PBEsol ΔSCF on r2SCAN+rVV10 geometries run on bare SnO₂ rutile (110) surface, C atom (in C2H3O2; bonded to 2 O and C) of reacted acetic acid (split into C2H3O2 (on Sn) and H (on O)), coverage 0.78 per nm² (remark: its lab check passed, but had no case like this; other products may be lower; less sure, as electrons probably drifted into a level that the hole pulls down) finished: C 1s core ionization energy (relative to the vacuum level of the surface with no adsorbate, calibrated using one experimental peak) = 294.94 eV
HSE06 ΔSCF on r2SCAN+rVV10 geometries run on pristine anatase TiO₂(101), C atom (bonded to O and 2 C) of intact adsorbed hexafluoroacetylacetone (enol), coverage 0.86 per nm² (remark: its lab check passed, but had no case like this; at best metastable, as a reacted form is lower) finished: C 1s core ionization energy (relative to the vacuum level of the surface with no adsorbate, calibrated using one experimental peak) = 292.12 eV
RPBE ΔSCF on r2SCAN+rVV10 geometries run on uncovered (110) face of tungsten, C atom (bonded to 2 H, O and C; one of 4 alike) of intact adsorbed Si(OEt)4, coverage 0.88 per nm² (remark: its lab check passed, but had no case like this; partly dissociated, with a bond stretched by over 18%; at best metastable, as a reacted form is lower) finished: C 1s BE (vs. EF, one-point calibration to experiment) = 286.50 eV
RPBE ΔSCF on r2SCAN+rVV10 geometries run on uncovered (100) face of copper, C atom (in C5H5Mg; bonded to H, 2 C and Mg; one of 5 alike) of reacted MgCp2 (split into C5H5Mg (on Cu) and C5H5 (on Cu)), coverage 0.99 per nm² (remark: its lab check passed, but had no case like this; other products may be lower; a charge-transfer final state, so the main line may lie higher) finished: C 1s BE (vs. EF, one-point calibration to experiment) = 284.47 eV
PBEsol ΔSCF on r2SCAN+rVV10 geometries run on β-Si₃N₄ (0001) covered by 6.0 F and 6.0 NH per square nanometre, C atom (bonded to 3 H and C; 1.6 Å above the adsorbate-free surface's top heavy atom) of intact adsorbed AlEt3, coverage 0.67 per nm² (remark: its lab check passed, but had no case like this; at best metastable, as a reacted form is lower) finished: C 1s core ionization energy (relative to the vacuum level of the surface with no adsorbate, calibrated using one experimental peak) = 289.37 eV
r2SCAN ΔSCF on r2SCAN+rVV10 geometries run on hydroxylated α-Al₂O₃(0001) surface with 15.3 bridging OH groups per nm², C atom (in C8H17Cu2N2; bonded to 3 H and C; C-C 1.53 Å; one of 4 alike) of the adsorbed product of the step O-H* + [Cu(iPr-amd)]2 → O-Cu2(iPr-amd)* + HiPr-amd (iPr-amd = N,N'-diisopropylacetamidinato), coverage 0.73 per nm² (remark: its lab check passed, but had no case like this; the product may have lower forms) finished: C 1s core ionization energy (relative to the vacuum level of the surface with no adsorbate, calibrated using one experimental peak) = 289.27 eV
PBEsol ΔSCF on r2SCAN+rVV10 geometries run on amorphous InGaZnO₄ with a surface OH density of 6.9 nm⁻², C atom (in C6H16N2Zr; bonded to 2 H, N and C; one of 2 alike) of the adsorbed product of the step O-H* + O-Zr(NEtMe)3* → (O)2Zr(NEtMe)2* + HNEtMe (earlier: Zr(NEtMe)4 binds at O-H and loses NEtMe as HNEtMe), coverage 0.86 per nm² (remark: its lab check passed, but had no case like this; one small patch, and a learned potential made the glass; the surface is metastable, as it has a lower form; the product may have lower forms) finished: C 1s core ionization energy (relative to the vacuum level of the surface with no adsorbate, calibrated using one experimental peak) = 290.22 eV
HSE06 ΔSCF on r2SCAN+rVV10 geometries run on hydroxylated monoclinic ZrO₂(1̄11) surface (4.5 bridging OH/nm²), C atom (bonded to H and 2 C; one of 4 alike) of intact adsorbed HfCp2Cl2, coverage 0.75 per nm² (remark: its lab check passed, but had no case like this; partly dissociated, with a bond stretched by over 18%; at best metastable, as a reacted form is lower; a bond of the surface opens) finished: C 1s core ionization energy (relative to the vacuum level of the surface with no adsorbate, calibrated using one experimental peak) = 288.29 eV
r2SCAN ΔSCF on r2SCAN+rVV10 geometries run on Si(100)-(2×1) slab with one OH at the same end of every dimer in a row and one H at the opposite end, C atom (in a molecule with no bond to the surface; bonded to 3 H and Si; one of 3 alike) of intact adsorbed SiMe3(OMe), coverage 0.85 per nm² (remark: its lab check passed, but had no case like this; the surface is metastable, as it has a lower form) finished: C 1s core ionization energy (relative to the vacuum level of the surface with no adsorbate, calibrated using one experimental peak) = 289.48 eV
PBEsol ΔSCF on r2SCAN+rVV10 geometries run on dried non-crystalline SiO₂ with strained, surface-exposed Si and free OH at an areal density of 1.4 nm⁻², C atom (bonded to 3 H and C; one of 6 alike) of intact adsorbed SiH2(NHtBu)2, coverage 0.69 per nm² (remark: its lab check passed, but had no case like this; one small patch, and a learned potential made the glass; the surface is metastable, as it has a lower form) finished: C 1s core ionization energy (relative to the vacuum level of the surface with no adsorbate, calibrated using one experimental peak) = 290.77 eV
PBEsol ΔSCF on r2SCAN+rVV10 geometries run on bare 4H-SiC(11-20), C atom (in CH3; bonded to 3 H, and to Si of the surface) of reacted SiMe3Cl (split into C2H6ClSi (on C and Si) and CH3 (on Si)), coverage 0.93 per nm² (remark: its lab check passed, but had no case like this; other products may be lower) finished: C 1s core ionization energy (relative to the vacuum level of the surface with no adsorbate, calibrated using one experimental peak) = 288.85 eV, binding energy offset of the carbon 1s photoemission peak from the substrate's own peak = 0.75 eV
r2SCAN ΔSCF on r2SCAN+rVV10 geometries run on (0001) surface of AlN with three fluorine atoms for every four outermost aluminum atoms, C atom (bonded to 3 H and O) of intact adsorbed MeOH, coverage 1.00 per nm² (remark: its lab check passed, but had no case like this; the slab has an unscreened polarization field; the slab's own field lowers the top's lines by roughly 0.55 eV against the substrate's; a bond of the surface opens) finished: C 1s core ionization energy (relative to the vacuum level of the surface with no adsorbate, calibrated using one experimental peak) = 292.71 eV
HSE06 ΔSCF on r2SCAN+rVV10 geometries run on fluorinated monoclinic HfO2(001), with 7.6 bridging F per nm², C atom (in C5HF6O2; bonded to O and 2 C; one of 2 alike) of reacted hexafluoroacetylacetone (enol) (split into C5HF6O2 (on Hf) and H (on O)), coverage 0.95 per nm² (remark: its lab check passed, but had no case like this; one of several forms of this termination; the surface is metastable, as it has a lower form; other products may be lower; less sure, as electrons probably drifted into a level that the hole pulls down) finished: C 1s core ionization energy (relative to the vacuum level of the surface with no adsorbate, calibrated using one experimental peak) = 293.56 eV
r2SCAN ΔSCF on r2SCAN+rVV10 geometries run on uncovered (0001) face of cobalt, C atom (bonded to 3 H and C; 3.8 Å above the adsorbate-free surface's top heavy atom) of intact adsorbed AlEt3, coverage 1.19 per nm² (remark: its lab check passed, but had no case like this; partly dissociated, with a bond stretched by over 18%; at best metastable, as a reacted form is lower; the hole is probably overscreened in this small cell) finished: C 1s BE (vs. EF, one-point calibration to experiment) = 284.42 eV
PBEsol ΔSCF on r2SCAN+rVV10 geometries run on adsorbate-free (100) surface of Si₀.₅Ge₀.₅ with p(2×2)-ordered tilted dimers, C atom (bonded to 3 H and C; one of 2 alike) of intact adsorbed acetylacetone (enol), coverage 0.82 per nm² (remark: one random arrangement of the alloy) finished: C 1s core ionization energy (relative to the vacuum level of the surface with no adsorbate, calibrated using one experimental peak) = 289.58 eV
PBEsol ΔSCF on r2SCAN+rVV10 geometries run on uncovered (110) face of molybdenum, C atom (in C10H9Ni; bonded to H and 2 C, and to Mo of the surface; one of 3 alike) of reacted NiCp2 (split into C10H9Ni (on Mo) and H (on Mo)), coverage 0.89 per nm² (remark: its lab check passed, but had no case like this; other products may be lower) finished: C 1s BE (vs. EF, one-point calibration to experiment) = 283.99 eV
RPBE ΔSCF on r2SCAN+rVV10 geometries run on uncovered (110) face of tantalum, C atom (in CH3Ga; bonded to 3 H and Ga) of reacted GaMe3 (split into CH3Ga (on Ta) and 2 × CH3 (on Ta)), coverage 0.81 per nm² (remark: its lab check passed, but had no case like this; other products may be lower; a charge-transfer final state, so the main line may lie higher) finished: C 1s BE (vs. EF, one-point calibration to experiment) = 283.79 eV
PBEsol ΔSCF on r2SCAN+rVV10 geometries run on bare Al(111), C atom (in CH3; bonded to 3 H, and to Al of the surface) of the adsorbed product of the step GaMe3 → GaMe2* + Me*, coverage 0.91 per nm² (remark: its lab check passed, but had no case like this; the product may have lower forms) finished: C 1s BE (vs. EF, one-point calibration to experiment) = 283.21 eV
r2SCAN ΔSCF on r2SCAN+rVV10 geometries run on bare Pt(111), C atom (in C11H10Co2O5; bonded to 2 C and 2 Co) of the adsorbed product of the step CCTBA → CO* + C11H10Co2O5* (CCTBA dissociates at its Co-C bond), coverage 0.94 per nm² (remark: its lab check passed, but had no case like this; the program warned about the relaxation's electronic state; the product may have lower forms) finished: C 1s BE (vs. EF, one-point calibration to experiment) = 283.30 eV
HSE06 ΔSCF on r2SCAN+rVV10 geometries run on hydroxylated (0001) surface of wurtzite ZnO with 5.6 bridging OH groups per nm², C atom (in C4H9O; bonded to 3 H and C; one of 3 alike) of the adsorbed product of the step OH* + tBuOH → OtBu* + H2O, coverage 0.92 per nm² (remark: the slab has an unscreened polarization field; the slab's own field lowers the top's lines by roughly 0.2 eV against the substrate's; the product may have lower forms) finished: C 1s core ionization energy (relative to the vacuum level of the surface with no adsorbate, calibrated using one experimental peak) = 288.52 eV
HSE06 ΔSCF on r2SCAN+rVV10 geometries run on clean GaN(101̄0) surface, C atom (bonded to H and 2 C; one of 4 alike) of intact adsorbed MgCp2, coverage 1.01 per nm² (remark: its lab check passed, but had no case like this; partly dissociated, with a bond stretched by over 18%) finished: C 1s core ionization energy (relative to the vacuum level of the surface with no adsorbate, calibrated using one experimental peak) = 289.45 eV
RPBE ΔSCF on r2SCAN+rVV10 geometries run on Ru(0001)-(2×2) with 0.25 ML of O in hcp sites, C atom (bonded to 3 H and Al) of intact adsorbed AlMeCl2, coverage 0.99 per nm² (remark: its lab check passed, but had no case like this; the hole is probably overscreened in this small cell) finished: C 1s BE (vs. EF, one-point calibration to experiment) = 283.85 eV
r2SCAN ΔSCF on r2SCAN+rVV10 geometries run on uncovered (111) face of rhodium, C atom (bonded to 3 C, and to Rh of the surface) of intact adsorbed Ru(EtCp)2, coverage 1.01 per nm² (remark: its lab check passed, but had no case like this; partly dissociated, with a bond stretched by over 18%) finished: C 1s BE (vs. EF, one-point calibration to experiment) = 284.33 eV
r2SCAN ΔSCF on r2SCAN+rVV10 geometries run on bare β-Ga₂O₃ (010) surface, C atom (in C4H10AlO; bonded to 3 H and Al) of reacted AlMe2(OiPr) (split into C4H10AlO (on Ga and O) and CH3 (on Ga)), coverage 0.73 per nm² (remark: its lab check passed, but had no case like this; the surface is metastable, as it has a lower form; other products may be lower) finished: C 1s core ionization energy (relative to the vacuum level of the surface with no adsorbate, calibrated using one experimental peak) = 288.69 eV
PBEsol ΔSCF on r2SCAN+rVV10 geometries run on Ge(100)-(2×1) with two H atoms per dimer, one at each end, C atom (in C6H14N; bonded to 3 H and C; one of 4 alike) of the adsorbed product of the step Ge-H* + SiH3(NiPr2) → Ge-NiPr2* + SiH4, coverage 0.78 per nm² (remark: the product may have lower forms) finished: C 1s core ionization energy (relative to the vacuum level of the surface with no adsorbate, calibrated using one experimental peak) = 289.05 eV
RPBE ΔSCF on r2SCAN+rVV10 geometries run on O-covered Ir(111) (0.25 ML, fcc sites, 2×2), C atom (bonded to H, 2 C and Ir, and to Ir of the surface) of intact adsorbed (1,5-cyclooctadiene)(ethylcyclopentadienyl)iridium, coverage 0.98 per nm² (remark: its lab check passed, but had no case like this) finished: C 1s BE (vs. EF, one-point calibration to experiment) = 284.88 eV
r2SCAN ΔSCF on r2SCAN+rVV10 geometries run on bare Pd(111), C atom (in C2H6N; bonded to 3 H and N; one of 2 alike) of the adsorbed product of the step Ti(NMe2)4 → Ti(NMe2)3* + NMe2*, coverage 0.95 per nm² (remark: its lab check passed, but had no case like this; the product may have lower forms) finished: C 1s BE (vs. EF, one-point calibration to experiment) = 285.00 eV
PBEsol ΔSCF on r2SCAN geometries run on monoclinic HfO2(001) between Ti3AlC(001) electrodes, C atom (bonded to 5 Ti at 2.01 to 2.13 Å; 2.1 Å from the defect's centre; 2.0 Å into the electrode from the electrode's outer plane) at a Ti vacancy (in the electrode's outer plane) in a stack (remark: atoms' shifts narrowly missed their lab check; one small model of the interface; atoms move off their sites; the stack's own moments are left out) finished: Fermi-level-referenced C 1s binding energy (calibrated with one measured line) = 282.05 eV, shift in the carbon 1s binding energy from its average in the interior of the electrode in the structure without the defect = -0.30 eV, C 1s ΔBE (initial-state part, ref. mean BE inside the electrode without the defect) = -0.17 eV, screening term of ΔBE(C 1s) vs. avg. BE inside the electrode without the defect = -0.13 eV
HSE06 ΔSCF on r2SCAN+rVV10 geometries run on fluorinated bixbyite Y2O3(111), with 3.1 bridging F per nm², C atom (in C5H7O2; bonded to 3 H and C; one of 2 alike) of reacted acetylacetone (enol) (split into C5H7O2 (on Y) and H (on O)), coverage 0.52 per nm² (remark: its lab check passed, but had no case like this; other products may be lower) finished: C 1s core ionization energy (relative to the vacuum level of the surface with no adsorbate, calibrated using one experimental peak) = 290.10 eV